Computed values

1. CuSe2O7 (C2/c): r²SCAN+U+rVV10 magnetization M 0.00 μB/atom
2. SrY8Si9 (#63): DFT-LDA mass density 4.60 g/cm³, decomposition energy ΔEd (compound minus competing phases) 10 meV per atom, N(EF) 0.51 per eV per atom
3. Bi8Al2CrSi9O36 (#6): G0W0 with spin-orbit coupling calculated band gap Eg 3.85 eV
4. Tl2Ce4O11 (#14): DFT (r2SCAN) shear modulus 50 GPa, elastic modulus 134 GPa
5. SrCd3GeS6 (#9): DFT (r2SCAN) average volume per atom 25.7 Å³/atom
6. Al2SnO4 (100) (#40): DFT (r2SCAN) ionisation energy 6.73 eV
7. skutterudite BaRu4Sb12: DFT (r2SCAN) calculated band gap Eg 0.00 eV [measured: band gap = 0 eV (filled skutterudite, a metal, no gap)]
8. MgAl2SiC3 (#14): HSEsol calculated band gap Eg 1.82 eV
9. Y3Ni13Ru2 (#65), interstitial H atom (H_i): DFT (r2SCAN) binding energy for single-H insertion 0.06 eV, effective volume of one added hydrogen atom 2.4 Å3, M_tot(host cell + one H atom) − M_tot(host cell) -0.55 μ_B, net moment loss −ΔM on addition of one H atom 0.55 μ_B
10. NdTaO4 (#14): DD-r²SCANH (remark: 4f levels left out) calculated band gap Eg 5.98 eV
11. CoRuPd (#166): DFT (r2SCAN) largest atom-resolved magnetic moment 2.06 μ_B, magnetic polarization J 0.00 T, absolute spin polarisation at the Fermi level 0.00 %, ferromagnetic stabilization energy relative to the lowest competing magnetic order -30 meV per magnetic atom
12. TiO2-II (Pbcn): DFT (r2SCAN) ΔHf -3.32 eV/atom [measured: TiO2 (phase not stated): formation enthalpy = -944.7 kJ/mol (298 K)]
13. rocksaline MgWN2: DFT (r2SCAN) mass density 9.92 g/cm³, atomisation energy per atom 5.80 eV/atom
14. HfTaOs2 (111) (#225): r²SCAN+rVV10 work function Φ 3.51 eV
15. Ca3Ir2 (R-3): DFT (r2SCAN) B0 43 GPa
16. BiMo2O7(O3) (#11): hybrid DFT (HSE06) calculated Eg (direct) 3.48 eV, calculated SOC-corrected band gap 3.19 eV
17. Na4Cu2Te2S (#63): DFT (r2SCAN) magnetization M 0.00 μB/atom
18. Ac2AlP3 (Pnma): DFT (r2SCAN) average volume per atom 25.7 Å³/atom
19. ScNb2C3 (#164): DFT (r2SCAN) average volume per atom 11.6 Å³/atom
20. YThCo10 (#65): DFT (r2SCAN) average volume per atom 14.1 Å³/atom
21. Sr2BeO3 (#64): r²SCAN+rVV10 mass density 4.91 g/cm³, decomposition energy ΔEd (compound minus competing phases) 7 meV per atom, atomisation energy per atom 5.75 eV/atom
22. thortveitite-type Mg2As2O7: DFT (r2SCAN) mass density 3.97 g/cm³, decomposition energy ΔEd (compound minus competing phases) -3 meV per atom, atomisation energy per atom 4.69 eV/atom [measured: density = 4.004 g/cm³ (thortveitite type, X-ray density)]
23. YZrGe2 (#31): r²SCAN+rVV10 shear modulus 58 GPa, elastic modulus 147 GPa
24. Ca4HfZr3S12 (#146), P-on-S substitution (PS): r²SCAN, against HSE06's band edges donor ionisation energy (EC − ED) 1.54 eV
25. Co9Ga8Sb2 (001) (#12): DFT (r2SCAN) work function Φ 4.43 eV
26. CdBe2S3 (100) (#36): r²SCAN+rVV10 surface energy γ 0.68 J/m2
27. Cr2V4N7 (#187): DFT (r2SCAN) largest atom-resolved magnetic moment 0.79 μ_B, magnetic polarization J 0.00 T, absolute spin polarisation at the Fermi level 0.00 %, ferromagnetic stabilization energy relative to the lowest competing magnetic order -23 meV per magnetic atom
28. L12 NbRu3 (211): DFT (r2SCAN) work function Φ 4.33 eV
29. Nb3Pt3Au2 (#86): DFT (r2SCAN) magnetization M 0.00 μB/atom
30. Ni6RuZn (#187): DFT (r2SCAN) magnetization M 0.60 μB/atom
31. GaTiTeSeSCl (0001) (#164): r²SCAN+D4 surface energy γ 0.12 J/m2
32. Fe3N (#20): DFT (r2SCAN) ΔHf -0.02 eV/atom